Relaxed structures from a DFT study of atomic O adsorbed on Ir(211) precovered with 12.8 F per nm²

They can include metastable forms and reference structures, such as a clean host or a free molecule. Learned potentials proposed many of the starting structures, and made any amorphous part.

A slab (F14Ir72O), relaxed in rev-vdW-DF2 with the first 36 atoms held:
87
Lattice="10.5678 0 0 -2.1136 10.3543 0 0 0 22.5" pbc="T T F"
Ir 9.511 0.863 6
Ir 7.397 2.589 6
Ir 5.284 4.314 6
Ir 3.17 6.04 6
Ir 1.057 7.766 6
Ir -1.057 9.492 6
Ir 3.523 0 6.788
Ir 1.409 1.726 6.788
Ir -0.705 3.451 6.788
Ir 7.75 5.177 6.788
Ir 5.636 6.903 6.788
Ir 3.523 8.629 6.788
Ir 5.988 0.863 7.575
Ir 3.875 2.589 7.575
Ir 1.761 4.314 7.575
Ir -0.352 6.04 7.575
Ir 8.102 7.766 7.575
Ir 5.988 9.492 7.575
Ir 0 0 8.363
Ir 8.454 1.726 8.363
Ir 6.341 3.451 8.363
Ir 4.227 5.177 8.363
Ir 2.114 6.903 8.363
Ir 0 8.629 8.363
Ir 2.466 0.863 9.151
Ir 0.352 2.589 9.151
Ir 8.806 4.314 9.151
Ir 6.693 6.04 9.151
Ir 4.579 7.766 9.151
Ir 2.466 9.492 9.151
Ir 7.045 0 9.938
Ir 4.932 1.726 9.938
Ir 2.818 3.451 9.938
Ir 0.705 5.177 9.938
Ir -1.409 6.903 9.938
Ir 7.045 8.629 9.938
Ir 9.497 0.84 10.733
Ir 7.396 2.561 10.712
Ir 5.282 4.301 10.671
Ir 3.159 6.032 10.689
Ir 1.03 7.763 10.704
Ir -1.079 9.469 10.735
Ir 1.405 1.723 11.505
Ir 9.852 3.445 11.511
Ir 7.726 5.158 11.508
Ir 5.62 6.88 11.505
Ir 3.508 8.608 11.504
Ir 1.405 10.336 11.515
Ir 3.897 2.579 12.277
Ir 1.767 4.338 12.345
Ir -0.378 6.049 12.297
Ir 5.986 9.464 12.34
Ir 6.009 0.85 12.366
Ir 8.078 7.766 12.382
Ir 6.327 3.437 13.02
Ir 4.225 5.151 12.993
Ir 2.088 6.905 13.018
Ir 0.06 0.068 13.061
Ir 8.498 1.773 13.05
Ir 0.038 8.677 13.054
Ir 2.513 0.929 13.792
Ir 0.381 2.635 13.792
Ir 8.795 4.334 13.803
Ir 6.649 5.995 13.81
Ir 4.538 7.704 13.807
Ir 2.488 9.469 13.806
Ir 4.954 1.834 14.587
Ir 2.98 3.525 14.604
Ir 0.675 5.286 14.611
Ir 9.1 6.772 14.622
Ir 6.883 8.486 14.647
Ir 4.874 10.196 14.629
F 8.282 1.414 15.093
F -0.27 8.412 15.105
F 8.211 10.055 15.085
F 8.433 3.89 15.637
F 6.199 5.43 15.6
F 4.061 7.134 15.587
F 2.141 9.067 15.65
F 2.263 0.619 15.669
F 0.158 2.345 15.673
O 2.086 4.733 15.745
F 5.936 0.893 16.125
F 4.093 2.838 16.221
F 7.944 7.559 16.178
F -0.342 5.954 16.267
F 5.788 9.278 16.266

A slab (F14Ir72O), relaxed in rev-vdW-DF2 with the first 36 atoms held:
87
Lattice="10.5678 0 0 -2.1136 10.3543 0 0 0 22.5" pbc="T T F"
Ir 9.511 0.863 6
Ir 7.397 2.589 6
Ir 5.284 4.314 6
Ir 3.17 6.04 6
Ir 1.057 7.766 6
Ir -1.057 9.492 6
Ir 3.523 0 6.788
Ir 1.409 1.726 6.788
Ir -0.705 3.451 6.788
Ir 7.75 5.177 6.788
Ir 5.636 6.903 6.788
Ir 3.523 8.629 6.788
Ir 5.988 0.863 7.575
Ir 3.875 2.589 7.575
Ir 1.761 4.314 7.575
Ir -0.352 6.04 7.575
Ir 8.102 7.766 7.575
Ir 5.988 9.492 7.575
Ir 0 0 8.363
Ir 8.454 1.726 8.363
Ir 6.341 3.451 8.363
Ir 4.227 5.177 8.363
Ir 2.114 6.903 8.363
Ir 0 8.629 8.363
Ir 2.466 0.863 9.151
Ir 0.352 2.589 9.151
Ir 8.806 4.314 9.151
Ir 6.693 6.04 9.151
Ir 4.579 7.766 9.151
Ir 2.466 9.492 9.151
Ir 7.045 0 9.938
Ir 4.932 1.726 9.938
Ir 2.818 3.451 9.938
Ir 0.705 5.177 9.938
Ir -1.409 6.903 9.938
Ir 7.045 8.629 9.938
Ir 9.485 0.856 10.72
Ir 7.378 2.573 10.729
Ir 5.269 4.287 10.735
Ir 3.172 6.014 10.703
Ir 1.051 7.752 10.683
Ir -1.068 9.486 10.673
Ir 1.396 1.699 11.506
Ir 9.857 3.441 11.512
Ir 7.747 5.172 11.508
Ir 5.618 6.897 11.513
Ir 3.502 8.612 11.504
Ir 1.389 10.33 11.505
Ir 5.963 0.863 12.321
Ir 1.768 4.288 12.3
Ir 8.112 7.767 12.262
Ir 3.882 2.56 12.38
Ir -0.325 6.048 12.352
Ir 5.968 9.501 12.359
Ir 8.486 1.782 13.05
Ir 2.114 6.878 13.018
Ir -0.017 8.617 12.991
Ir 8.438 10.331 13.032
Ir 6.395 3.523 13.059
Ir 4.272 5.22 13.056
Ir 2.429 0.805 13.808
Ir 0.368 2.568 13.797
Ir 8.86 4.372 13.805
Ir 6.74 6.118 13.788
Ir 4.528 7.764 13.799
Ir 2.422 9.437 13.808
Ir 4.835 1.525 14.649
Ir 2.705 3.35 14.617
Ir 0.843 5.171 14.584
Ir -1.394 7.082 14.569
Ir 7.121 8.682 14.634
Ir 4.794 10.247 14.676
F 8.143 1.569 15.078
F 6.08 3.161 15.082
F 4.048 4.864 15.107
F 1.962 0.252 15.598
F 0.001 2.126 15.63
F 4.208 7.338 15.643
F 1.95 8.862 15.587
F 8.63 4.118 15.692
F 6.475 5.775 15.657
F 0.141 6.617 15.879
O 6.054 9.474 15.931
F 3.69 2.397 16.174
F 8.275 7.886 16.236
F 5.793 0.62 16.286
F 1.588 4.319 16.257

A slab (F14Ir72O), relaxed in rev-vdW-DF2 with the first 36 atoms held:
87
Lattice="10.5678 0 0 -2.1136 10.3543 0 0 0 22.5" pbc="T T F"
Ir 9.511 0.863 6
Ir 7.397 2.589 6
Ir 5.284 4.314 6
Ir 3.17 6.04 6
Ir 1.057 7.766 6
Ir -1.057 9.492 6
Ir 3.523 0 6.788
Ir 1.409 1.726 6.788
Ir -0.705 3.451 6.788
Ir 7.75 5.177 6.788
Ir 5.636 6.903 6.788
Ir 3.523 8.629 6.788
Ir 5.988 0.863 7.575
Ir 3.875 2.589 7.575
Ir 1.761 4.314 7.575
Ir -0.352 6.04 7.575
Ir 8.102 7.766 7.575
Ir 5.988 9.492 7.575
Ir 0 0 8.363
Ir 8.454 1.726 8.363
Ir 6.341 3.451 8.363
Ir 4.227 5.177 8.363
Ir 2.114 6.903 8.363
Ir 0 8.629 8.363
Ir 2.466 0.863 9.151
Ir 0.352 2.589 9.151
Ir 8.806 4.314 9.151
Ir 6.693 6.04 9.151
Ir 4.579 7.766 9.151
Ir 2.466 9.492 9.151
Ir 7.045 0 9.938
Ir 4.932 1.726 9.938
Ir 2.818 3.451 9.938
Ir 0.705 5.177 9.938
Ir -1.409 6.903 9.938
Ir 7.045 8.629 9.938
Ir 9.503 0.859 10.713
Ir 7.382 2.569 10.73
Ir 5.27 4.294 10.73
Ir 3.162 6.024 10.686
Ir 1.054 7.746 10.697
Ir -1.078 9.488 10.707
Ir 1.4 1.713 11.508
Ir 9.861 3.441 11.501
Ir 7.736 5.165 11.504
Ir 5.636 6.887 11.46
Ir 3.504 8.622 11.459
Ir 1.39 10.327 11.5
Ir 3.874 2.572 12.315
Ir -0.354 6.048 12.296
Ir 8.093 7.776 12.344
Ir 5.985 9.511 12.332
Ir 5.988 0.843 12.357
Ir 1.765 4.305 12.362
Ir 0.038 0.046 13.046
Ir -0.007 8.616 13.026
Ir 8.499 1.793 13.057
Ir 6.377 3.508 13.062
Ir 4.244 5.132 13.116
Ir 2.07 6.899 13.091
Ir 2.479 0.819 13.797
Ir 0.383 2.618 13.803
Ir 8.822 4.35 13.783
Ir 6.687 6.058 13.798
Ir 4.576 7.768 13.773
Ir 2.434 9.454 13.803
Ir 4.835 1.609 14.606
Ir 2.886 3.356 14.6
Ir 0.644 5.267 14.587
O 3.439 6.367 14.563
Ir -1.355 6.951 14.58
Ir 6.911 8.509 14.61
Ir 4.792 10.169 14.629
F 8.185 1.411 15.081
F 6.148 3.147 15.11
F 8.167 10.101 15.088
F 2.122 0.354 15.629
F 6.231 5.661 15.637
F 2.035 8.813 15.596
F 0.115 2.306 15.679
F 8.552 4.035 15.66
F 1.98 4.582 16.013
F 5.818 0.656 16.204
F -0.209 6.239 16.206
F 8.122 7.709 16.156
F 5.804 9.233 16.245
F 3.729 2.526 16.255

A slab (F14Ir72O), relaxed in rev-vdW-DF2 with the first 36 atoms held:
87
Lattice="10.5678 0 0 -2.1136 10.3543 0 0 0 22.5" pbc="T T F"
Ir 9.511 0.863 6
Ir 7.397 2.589 6
Ir 5.284 4.314 6
Ir 3.17 6.04 6
Ir 1.057 7.766 6
Ir -1.057 9.492 6
Ir 3.523 0 6.788
Ir 1.409 1.726 6.788
Ir -0.705 3.451 6.788
Ir 7.75 5.177 6.788
Ir 5.636 6.903 6.788
Ir 3.523 8.629 6.788
Ir 5.988 0.863 7.575
Ir 3.875 2.589 7.575
Ir 1.761 4.314 7.575
Ir -0.352 6.04 7.575
Ir 8.102 7.766 7.575
Ir 5.988 9.492 7.575
Ir 0 0 8.363
Ir 8.454 1.726 8.363
Ir 6.341 3.451 8.363
Ir 4.227 5.177 8.363
Ir 2.114 6.903 8.363
Ir 0 8.629 8.363
Ir 2.466 0.863 9.151
Ir 0.352 2.589 9.151
Ir 8.806 4.314 9.151
Ir 6.693 6.04 9.151
Ir 4.579 7.766 9.151
Ir 2.466 9.492 9.151
Ir 7.045 0 9.938
Ir 4.932 1.726 9.938
Ir 2.818 3.451 9.938
Ir 0.705 5.177 9.938
Ir -1.409 6.903 9.938
Ir 7.045 8.629 9.938
Ir 9.492 0.843 10.743
Ir 7.387 2.565 10.732
Ir 5.283 4.285 10.713
Ir 3.167 6.027 10.673
Ir 1.044 7.758 10.685
Ir -1.083 9.49 10.703
Ir 1.407 1.704 11.515
Ir 9.856 3.451 11.508
Ir 7.739 5.168 11.512
Ir 5.612 6.883 11.505
Ir 3.504 8.606 11.505
Ir 1.395 10.333 11.503
Ir 5.98 0.851 12.311
Ir 1.772 4.305 12.282
Ir 8.095 7.761 12.273
Ir 3.892 2.575 12.373
Ir -0.348 6.065 12.358
Ir 5.957 9.482 12.369
Ir 4.219 5.161 13.021
Ir 2.101 6.879 12.989
Ir -0.02 8.629 13.019
Ir 0.034 0.036 13.073
Ir 8.502 1.79 13.066
Ir 6.386 3.504 13.054
Ir 2.495 0.837 13.808
Ir 0.39 2.63 13.783
Ir 8.848 4.382 13.806
Ir 6.667 6.068 13.797
Ir 4.51 7.694 13.8
Ir 2.434 9.429 13.804
Ir 4.904 1.552 14.624
Ir 2.829 3.56 14.589
Ir 0.879 5.23 14.574
Ir 9.101 7.055 14.575
Ir 6.936 8.52 14.672
Ir 4.783 10.168 14.701
F 8.216 1.473 15.082
F 6.187 3.134 15.092
F 8.25 10.133 15.122
F 6.318 5.611 15.631
F 4.061 7.12 15.589
F 1.941 8.86 15.582
F 2.175 0.463 15.663
F 0.14 2.334 15.66
F 8.638 4.112 15.693
F 0.085 6.609 15.875
O 5.857 9.31 16.023
F 3.857 2.662 16.098
F 1.856 4.492 16.229
F 5.765 0.637 16.28
F 8.123 7.603 16.261

A slab (F14Ir72), relaxed in rev-vdW-DF2 with the first 36 atoms held:
86
Lattice="10.5678 0 0 -2.1136 10.3543 0 0 0 22.5" pbc="T T F"
Ir 9.511 0.863 6
Ir 7.397 2.589 6
Ir 5.284 4.314 6
Ir 3.17 6.04 6
Ir 1.057 7.766 6
Ir -1.057 9.492 6
Ir 3.523 0 6.788
Ir 1.409 1.726 6.788
Ir -0.705 3.451 6.788
Ir 7.75 5.177 6.788
Ir 5.636 6.903 6.788
Ir 3.523 8.629 6.788
Ir 5.988 0.863 7.575
Ir 3.875 2.589 7.575
Ir 1.761 4.314 7.575
Ir -0.352 6.04 7.575
Ir 8.102 7.766 7.575
Ir 5.988 9.492 7.575
Ir 0 0 8.363
Ir 8.454 1.726 8.363
Ir 6.341 3.451 8.363
Ir 4.227 5.177 8.363
Ir 2.114 6.903 8.363
Ir 0 8.629 8.363
Ir 2.466 0.863 9.151
Ir 0.352 2.589 9.151
Ir 8.806 4.314 9.151
Ir 6.693 6.04 9.151
Ir 4.579 7.766 9.151
Ir 2.466 9.492 9.151
Ir 7.045 0 9.938
Ir 4.932 1.726 9.938
Ir 2.818 3.451 9.938
Ir 0.705 5.177 9.938
Ir -1.409 6.903 9.938
Ir 7.045 8.629 9.938
Ir 9.496 0.838 10.736
Ir 7.396 2.562 10.715
Ir 5.277 4.306 10.679
Ir 3.16 6.035 10.678
Ir 1.036 7.758 10.71
Ir -1.077 9.471 10.737
Ir 1.407 1.72 11.5
Ir 9.845 3.446 11.507
Ir 7.722 5.158 11.506
Ir 5.617 6.875 11.509
Ir 3.504 8.606 11.508
Ir 1.404 10.329 11.512
Ir 3.904 2.576 12.28
Ir 1.754 4.329 12.282
Ir -0.385 6.05 12.302
Ir 5.98 9.464 12.349
Ir 6.002 0.848 12.362
Ir 8.07 7.768 12.374
Ir 6.328 3.438 13.031
Ir 4.203 5.154 13.002
Ir 2.096 6.888 13.034
Ir 0.055 0.072 13.064
Ir 8.502 1.772 13.058
Ir 0.036 8.675 13.063
Ir 2.515 0.917 13.791
Ir 0.401 2.664 13.785
Ir 8.784 4.335 13.802
Ir 6.654 5.991 13.812
Ir 4.534 7.7 13.811
Ir 2.484 9.471 13.808
Ir 2.836 3.601 14.546
Ir 4.945 1.833 14.587
Ir 0.823 5.215 14.565
Ir 9.09 6.777 14.613
Ir 6.887 8.483 14.648
Ir 4.868 10.206 14.632
F 8.284 1.419 15.102
F -0.256 8.386 15.112
F 8.213 10.057 15.088
F 8.468 3.915 15.65
F 6.207 5.423 15.601
F 4.057 7.128 15.594
F 2.276 0.628 15.673
F 0.19 2.383 15.679
F 2.14 9.071 15.653
F 3.999 2.997 16.122
F 5.899 0.919 16.153
F -0.111 5.901 16.194
F 7.959 7.539 16.201
F 5.786 9.284 16.265
